(112̄0) CuZn surface [R3̄m], 7.9 Å film; PBE+D3 (remark: doubtful: it includes the strain energy of another functional's geometry); E_surf 1.88 J/m²
(101) θ-Al₂Cu surface [I4/mcm], 5.6 Å film; MACE-MPA-0 (machine-learned potential); E_surf 1.03 J/m²